Computed values

Crystal	Symmetry	Case	Method	Remark	Result
4H-SiC	P63mc	P on C's site next to P on Si's site, on the hexagonal site of C and the quasi-cubic site of Si, net spin 1 μB at charge +1 and 0 μB at charge 0	HSE06 + one-dimensional multiphonon theory	one charge is never the lowest (negative U); from an extrapolated curve; near or past the s-wave limit, so it only shows fast capture; such values missed their lab check badly, and real capture can be far faster	electron-capture cross section of the +1 charge state at 300 K, direct multiphonon process 2.2e-13 cm²; electron-capture cross section of the +1 charge state at 150 K, direct multiphonon process 4.4e-13 cm²; electron-capture cross section of the +1 charge state at 450 K, direct multiphonon process 1.4e-13 cm²; direct multiphonon electron capture coefficient at 300 K for the defect in charge state +1 4.3e-06 cm³/s; Eσ for electron capture near 300 K, initial charge state q = +1 -0.03 eV
zinc-blende InP	F-43m	Ni on In's site, net spin 3 μB at charge 0 and 2 μB at charge -1	HSE06 + one-dimensional multiphonon theory	a real capture probably passes through an excited state; from an extrapolated curve; other routes probably dominate; such values missed their lab check badly, and real capture can be far faster	hole capture cross-section σp at 300 K via direct multiphonon emission, defect charge q = -1 before capture 9.3e-15 cm²; hole capture cross-section σp at 150 K via direct multiphonon emission, defect charge q = -1 before capture 2.2e-14 cm²; hole capture cross-section σp at 450 K via direct multiphonon emission, defect charge q = -1 before capture 5.4e-15 cm²; direct multiphonon rate coefficient for hole capture at T = 300 K into the defect with initial charge q = -1 1.3e-07 cm³/s; activation energy of the hole capture cross section near 300 K for charge state -1 -0.03 eV
HfO2	#29	Al_Hf defect, overall spin moment 2 μB when the defect charge is +1, 1 μB when it is 0	HSE06 + one-dimensional multiphonon theory	the same atoms are lower as another defect; such values missed their lab check badly, and real capture can be far faster	hole capture cross-section σp at 300 K via direct multiphonon emission, defect charge q = 0 before capture 1.3e-15 cm²; hole capture cross-section σp at 150 K via direct multiphonon emission, defect charge q = 0 before capture 5.6e-16 cm²; hole capture cross-section σp at 450 K via direct multiphonon emission, defect charge q = 0 before capture 2.2e-15 cm²; direct multiphonon rate coefficient for hole capture at T = 300 K into the defect with initial charge q = 0 8.4e-09 cm³/s; activation energy of the hole capture cross section near 300 K for charge state 0 0.03 eV
wurtzite AlN	#186	Sb_N defect, overall spin moment 2 μB when the defect charge is +2, 1 μB when it is +1	HISS + one-dimensional multiphonon theory with HSE06 coupling	the spin is unsure; from an extrapolated curve; other routes probably dominate; such values missed their lab check badly, and real capture can be far faster	hole capture cross-section σp at 300 K via direct multiphonon emission, defect charge q = +1 before capture 5e-24 cm²
monoclinic Ga2O3	-	V_Ga–F_O pair, Ga site with 4 O neighbours at a mean 1.84 Å and O site with 3 Ga neighbours at a mean 1.91 Å, magnetic moment 3 μ_B at q = +1 and 2 μ_B at q = 0, metastable configuration at q = +1	DD-r2SCAN + one-dimensional multiphonon theory with HSE06 coupling	the host also self-traps holes; from an extrapolated curve; such values missed their lab check badly, and real capture can be far faster	hole capture cross-section σp at 300 K via direct multiphonon emission, defect charge q = 0 before capture 1.1e-14 cm²
zircon-type HfSiO4	-	N_O defect, net magnetization 1 μB (q = +2), 0 μB (q = +1), metastable geometry for q = +2	HSE06 + one-dimensional multiphonon theory	one charge is never the lowest (negative U); the same atoms are lower as another defect; the spin is unsure; such values missed their lab check badly, and real capture can be far faster	hole capture cross-section σp at 300 K via direct multiphonon emission, defect charge q = +1 before capture 1.1e-18 cm²; hole capture cross-section σp at 150 K via direct multiphonon emission, defect charge q = +1 before capture 7.4e-20 cm²; hole capture cross-section σp at 450 K via direct multiphonon emission, defect charge q = +1 before capture 3.8e-18 cm²; direct multiphonon rate coefficient for hole capture at T = 300 K into the defect with initial charge q = +1 6.8e-12 cm³/s; activation energy of the hole capture cross section near 300 K for charge state +1 0.09 eV
wurtzite GaN	#186	Ga_i–P_N pair, net magnetization 0 μB (q = +3), 1 μB (q = +2), metastable geometry for q = +2	r2SCAN + one-dimensional multiphonon theory with HSE06 coupling	one charge is never the lowest (negative U); from an extrapolated curve; near or past the s-wave limit, so it only shows fast capture; depends on where the coupling is taken; such values missed their lab check badly, and real capture can be far faster	electron-capture cross section of the +3 charge state at 300 K, direct multiphonon process 2.2e-12 cm²
monoclinic ZrO2	#14	As_O defect, at the O site with 4 Zr neighbors (average distance 2.21 Å), spin moment 0 μB in the +5 charge state and 1 μB in the +4 charge state, with the +5 charge state in a metastable structure	DD-r2SCAN + one-dimensional multiphonon theory with HSE06 coupling	it has rearranged away from the named sites; one charge is never the lowest (negative U); an unsure charge correction; the carrier changes its orbital on the way; the host also self-traps holes; the repulsion is overstated; such values missed their lab check badly, and real capture can be far faster	hole capture cross-section σp at 300 K via direct multiphonon emission, defect charge q = +4 before capture 2.3e-23 cm²
bixbyite In2O3	Ia-3	Te on O's site, net spin 1 μB at charge +1 and 0 μB at charge 0	HISS + one-dimensional multiphonon theory with HSE06 coupling	one charge is never the lowest (negative U); other routes probably dominate; depends on where the coupling is taken; such values missed their lab check badly, and real capture can be far faster	electron-capture cross section of the +1 charge state at 300 K, direct multiphonon process 4.9e-15 cm²
β-Si3N4	P63/m	Ge on Si's site next to Hf on Si's site, net spin 1 μB at charge -1 and 0 μB at charge -2, in a metastable form at charge -1	r2SCAN + one-dimensional multiphonon theory with HSE06 coupling	it has rearranged away from the named sites; one charge is never the lowest (negative U); one vibration describes it poorly; such values missed their lab check badly, and real capture can be far faster	electron-capture cross section of the -1 charge state at 300 K, direct multiphonon process 2.2e-24 cm²
wurtzite ZnO	-	Co_Zn defect, overall spin moment 4 μB when the defect charge is +1, 3 μB when it is 0	HSE06 + one-dimensional multiphonon theory	from an extrapolated curve; other routes probably dominate; such values missed their lab check badly, and real capture can be far faster	hole capture cross-section σp at 300 K via direct multiphonon emission, defect charge q = 0 before capture 1.3e-17 cm²; hole capture cross-section σp at 150 K via direct multiphonon emission, defect charge q = 0 before capture 1.8e-17 cm²; hole capture cross-section σp at 450 K via direct multiphonon emission, defect charge q = 0 before capture 1e-17 cm²; direct multiphonon rate coefficient for hole capture at T = 300 K into the defect with initial charge q = 0 1.1e-10 cm³/s; activation energy of the hole capture cross section near 300 K for charge state 0 -0.01 eV
alpha-Ge	-	S_Ge–Bi_Ge pair, overall spin moment 1 μB when the defect charge is 0, 0 μB when it is -1	DD-r2SCAN + one-dimensional multiphonon theory with HSE06 coupling	it has rearranged away from the named sites; one charge is never the lowest (negative U); from an extrapolated curve; such values missed their lab check badly, and real capture can be far faster	electron-capture cross section of the 0 charge state at 300 K, direct multiphonon process 1.3e-15 cm²